DFT results

Calculations on ZnMgO2 (R-3m) (under biaxial strain of -2.4% in the (0001) plane) with rigid-ion Morse (force field) yield a volume of 9.0 A^3/atom.
Calculations on AlCoNi2 (P3m1) (at p = 2.5 GPa) with optB88-vdW yield a calculated VBM–CBM gap of 0.00 eV.
Calculations on SnHfO4 (Cmmm) (uniaxially strained by +2.4% along [100]) with HSE06@PBE yield a calculated VBM–CBM gap of 4.01 eV.
With DFT (r2SCAN), we obtain for BaSrHf2O6 (P4/mmm) (at 9 GPa) an average electron effective mass of 0.47 m_0.
Calculations on PtRbCsI6 (F-43m) (under biaxial strain of -1.6% in the (111) plane) with DFT (r2SCAN) yield an a-axis lattice constant of 11.39 Å, a volumetric mass density of 5.288 g/cm³, a mean nearest-neighbour distance of 2.984 Å, a shortest Pt nearest-neighbour distance of 2.695 Å, a maximum first-shell Pt–neighbour separation r_max of 2.695 Å and a (111) out-of-plane strain of 0.920 %.
Calculations on AlBiPAs (Pmm2) with DFT (PBE) yield a calculated VBM–CBM gap of 0.00 eV.
Calculations on LiSb2 (Pa-3) with PET-OMAD-S (machine-learned potential) yield a volume of 22.9 A^3/atom.
With DFT (PBEsol), we obtain for Zr2SbN2 (I4/mmm) (at p = 2 GPa) a volume of 17.0 A^3/atom.